DFT results

AlH(CH3)2···(CH3)2NNH2 reactant complex on the gas-phase protonolysis pathway to Al(CH3N(CH3)NH)(CH3)2 + H2, S = 0 | r2SCAN-D4//ωB97X-D3(BJ) (remark: not checked against measurements) | enthalpy change from the free reactants at 298 K: -120.3 kJ/mol
product complex for the gas-phase protonolysis reaction NiClI + HI → NiI2 + HCl, triplet state | ωB97M-V//ωB97X-D3(BJ) (remark: not checked against measurements) | enthalpy change from the free reactants at 298 K: -50.0 kJ/mol
product complex of the gas-phase abstraction Cu(iPr-amd) + O → Cu(CH3CH(CH2)NC(CH3)NCH(CH3)CH3) + OH, triplet; iPr-amd: N,N'-diisopropylacetamidinate | ωB97M-V//ωB97X-D3(BJ) (remark: not checked against measurements) | enthalpy change from the free reactants at 298 K: -283.6 kJ/mol
reactant complex of the gas-phase protolysis MoCp2Cl2 + HCl → MoCpCl3 + CpH, S = 0 | ωB97M-V//ωB97X-D3(BJ) (remark: not checked against measurements) | enthalpy change from the free reactants at 298 K: -41.0 kJ/mol
reactant complex of the gas-phase abstraction Ru(EtCp)2 + F → Ru(cyclo[C(CH2CH2)CHCHCHCH])(EtCp) + HF, 2S+1 = 2 | PBE0-D3(BJ)//ωB97X-D3(BJ) (remark: not checked against measurements) | enthalpy change from the free reactants at 298 K: -160.7 kJ/mol
prereaction complex for gas-phase formation of RuH2(C2H5)I(PF3)3 from RuH2(PF3)3 and CH3CH2I by oxidative addition (OA), S = 0 | PBE0-D3(BJ)//ωB97X-D3(BJ) (remark: not checked against measurements) | enthalpy change from the free reactants at 298 K: -113.3 kJ/mol
intermediate of the gas-phase ligand exchange Rh(Me-amd)(CO)2 + SiH3N(CH3)2 → Rh(N(CH3)2)(CO)2 + SiH3N(C(CH3)(NCH3))(CH3), singlet, with both the old and the new bonds; Me-amd: N,N'-dimethylacetamidinate | PBE0-D3(BJ)//ωB97X-D3(BJ) (remark: not checked against measurements) | enthalpy change from the free reactants at 298 K: -11.3 kJ/mol
the reactant complex of the gas-phase protolysis WBr5 + HN(CH3)2 → W(N(CH3)2)Br4 + HBr, doublet | PBE0-D3(BJ)//ωB97X-D3(BJ) (remark: not checked against measurements; strong spin-orbit coupling is left out) | enthalpy change from the free reactants at 298 K: -117.6 kJ/mol
intermediate of the gas-phase reaction Ru(C2H5)Cp(CO)2 + Si(NH2)4 → Ru(C2H5)(NH2)(CO)2 + Si(NH2)3(cyclo[CHCHCHCHCH]), singlet, with both the old and the new bonds; second reactant: a molecular model of an amino group; surface modeled: silicon nitride | ωB97M-V//ωB97X-D3(BJ) (remark: not checked against measurements) | enthalpy change from the free reactants at 298 K: 88.1 kJ/mol
the product complex of the gas-phase abstraction Mo((CH3)3CN)2Cl2 + H → Mo((CH3)3CN)2Cl + HCl, doublet | r2SCAN-D4//ωB97X-D3(BJ) (remark: not checked against measurements) | enthalpy change from the free reactants at 298 K: -38.2 kJ/mol
intermediate of the gas-phase ligand exchange Ru(acac)2(CO)2 + Al(CH3)2Cl → Ru(acac)Cl(CO)2 + Al(acac)(CH3)2, singlet, with both the old and the new bonds; acac: acetylacetonate | PBE0-D3(BJ)//ωB97X-D3(BJ) (remark: not checked against measurements) | enthalpy change from the free reactants at 298 K: -89.2 kJ/mol
intermediate of the gas-phase silylation Rh(hfac)(CO)2 + SiH2Cl2 → Rh(SiHCl2)(CO)2 + Hhfac, singlet, whose only reacting bonds are the old Rh-O and the new Rh-Si; Hhfac: hexafluoroacetylacetone (enol), hfac: hexafluoroacetylacetonate | PBE0-D3(BJ)//ωB97X-D3(BJ) (remark: not checked against measurements) | enthalpy change from the free reactants at 298 K: -7.0 kJ/mol
the reactant complex of the gas-phase ligand exchange SnCl2 + SiH2Cl2 → SnHCl + SiHCl3, singlet | r2SCAN-D4//ωB97X-D3(BJ) (remark: not checked against measurements) | enthalpy change from the free reactants at 298 K: -25.9 kJ/mol
product complex of the gas-phase protolysis Mo((CH3)3CN)2(N(CH3)2)2 + CH3OH → Mo((CH3)3CN)2(N(CH3)2)(CH3O) + HN(CH3)2, S = 0 | PBE0-D3(BJ)//ωB97X-D3(BJ) (remark: not checked against measurements) | enthalpy change from the free reactants at 298 K: -57.5 kJ/mol
pre-reactive complex for the protonolysis reaction In(CH3O)(CH3)2 + CH3OH → In(CH3O)2(CH3) + CH4 in the gas phase, S = 0 | ωB97M-V//ωB97X-D3(BJ) (remark: not checked against measurements) | enthalpy change from the free reactants at 298 K: -67.2 kJ/mol
ligand-exchange intermediate for PtH(CH3)(CO)2(g) + SiH4(g) → PtH2(CO)2(g) + SiH3CH3(g), spin singlet, Pt-C retained and Pt-H formed, other reacting bonds absent | PW6B95-D3(BJ)//ωB97X-D3(BJ) (remark: not checked against measurements) | enthalpy change from the free reactants at 298 K: 18.1 kJ/mol